hybrid DFT (HSE06) gives a Na substitutional on Al (Na_{Al}) in wurtzite AlN in P6_3mc, no. 186 a dNN(Na–N) at q = 0 of 2.16 angstrom and a displacement of Na from the lattice site in charge state 0 of 0.06 angstrom.